First-principles data

- LaYGaAl (F-43m, cubic), Ge at the Al position, 1 of 16 replaced: HISS density of states within about 0.4 eV of the Fermi energy 0.323 states/eV per atom
- MgTaRu2 (Fm-3m, cubic), Hf at the Ta position, doped with 12.5% hafnium: v2-sregTM density of states within about 0.4 eV of the Fermi energy 0.750 states/eV per atom
- Sr2ZrAlO6 (Fm-3m, cubic): OFR2 density of states within about 0.4 eV of the Fermi energy 0.482 states/eV per atom
- Sr2N2I (P-1), Na substituting for Sr, 1 in 12: GGA-PBEsol (remark: doubtful: it relaxed to a cell whose proportions differ from the given one's by over 8%) density of states within about 0.4 eV of the Fermi energy 0.416 states/eV per atom
- Ti3MoNi2 (P4/mmm, tetragonal), neutral vacancy on the Ti sublattice (next to 8 Ni and 6 Ti), 24-atom host supercell: GGA-PBEsol density of states within about 0.4 eV of the Fermi energy 0.975 states/eV per atom
- Ta2Ru5Al3 (P-1, triclinic), Hg at the Al position (site 1 of 2), 1 of 9 replaced: r2SCAN+D3(BJ) density of states within about 0.4 eV of the Fermi energy 0.395 states/eV per atom
- TaWMo5 (I4mm, tetragonal), neutral Mo-on-Ta antisite defect, 35-atom host supercell: r²SCAN density of states within about 0.4 eV of the Fermi energy 0.477 states/eV per atom
- HfTe4 (P4/mcc, tetragonal): HISS density of states within about 0.4 eV of the Fermi energy 0.112 states/eV per atom
- B1 ScP: r2SCAN+SOC density of states within about 0.4 eV of the Fermi energy 0.107 states/eV per atom
- LaRhSi (P213): r²SCAN density of states within about 0.4 eV of the Fermi energy 0.414 states/eV per atom
- BaMoO3 (R-3m): HSE density of states within about 0.4 eV of the Fermi energy 0.319 states/eV per atom
- BaCa3Sr2Fe2O12 (P-4, tetragonal): MS-PBEl (remark: doubtful) density of states within about 0.4 eV of the Fermi energy 0.180 states/eV per atom, DOS spin polarization near EF -92.42 %
- Ca4CuGa (I422, tetragonal), neutral vacancy on the Cu sublattice, 24-atom host supercell: HSE density of states within about 0.4 eV of the Fermi energy 0.688 states/eV per atom
- La2AgCu3As4 (P-4m2, tetragonal): r²SCAN density of states within about 0.4 eV of the Fermi energy 0.186 states/eV per atom
- TaPdCu4 (F-43m, cubic), W at the Ta position, 1 of 4 replaced: OFR2 (remark: doubtful: the average over energy may be far from the value at the Fermi level itself, and can even change the other way) density of states within about 0.4 eV of the Fermi energy 0.494 states/eV per atom
- LaNi6Si4 (P-6m2, hexagonal), In at the Si position (9-fold site), 1 of 12 replaced: r2SCAN+rVV10 density of states within about 0.4 eV of the Fermi energy 0.538 states/eV per atom